Calculated properties

HSE run on (11-20)-oriented hexagonal NaICl2 surface [No. 194], 10.9 Å film finished: electron affinity = 3.9 eV
r²SCAN run on cubic PdSr3Ba [No. 221], K dopant on a Ba site (K_Ba), 1 in 8 finished: lattice constant a = 6.158 Å, mean distance from the doped site to its 12 nearest neighbours = 4.354 Å, change in volume per atom = 0.176 %
r²SCAN run on monoclinic PtZrSe4 [No. 12], I dopant on a Se site (I_Se) (next to 3 Pt), 1 in 24 (remark: doubtful: it includes the strain energy of another functional's geometry) finished: substitution energy = 0.9 eV
r²SCAN run on tetragonal Ir2MnV [No. 123] (remark: doubtful) finished: density of states within about 0.4 eV of the Fermi level = 0.814 states/eV per atom, spin polarisation near the Fermi level = -36.65 %, largest spin moment on one atom = 3.215 μB
GGA-PBEsol run on (110)-oriented orthorhombic NiPdSr2As4 surface [No. 38], 7.8 Å film finished: density of states within about 0.2 eV of the Fermi level = 0.486 states/eV per atom
mBEEF run on (100)-oriented tetragonal NiTe surface [No. 87], 13.6 Å film finished: density of states within about 0.2 eV of the Fermi level = 0.500 states/eV per atom
GGA-PBEsol run on (100)-oriented tetragonal TiCdNa2O4 surface [No. 82], 5.1 Å film finished: ionization potential = 5.1 eV
LDA run on FeCo2 [P-3m1], (10-10) surface, 10.2 Å film finished: net moment = 2.0 μB per atom
rMS-RPBEl run on cubic InRh2Fe [No. 225] finished: density of states within about 0.2 eV of the Fermi level = 0.943 states/eV per atom, mean Fermi velocity = 1.805 10⁵ m/s, spin polarisation near the Fermi level = -77.27 %, largest spin moment on one atom = 3.358 μB
r²SCAN run on (11-20)-oriented rhombohedral HfTeH2 surface [No. 160], 8.9 Å film finished: surface energy = 0.6 J/m²
optPBE-vdW run on monoclinic Pd3Ti2ZrGeSi2 [No. 8] (remark: doubtful) finished: mean electron mass = 1.03 electron masses
r²SCAN run on tetragonal AlInZrHf [No. 99], Fe dopant on an Al site (Fe_Al), 1 in 8 finished: lattice constant a = 3.052 Å, lattice constant c = 8.641 Å, mean distance from the doped site to its 12 nearest neighbours = 2.944 Å, change in volume per atom = -0.656 %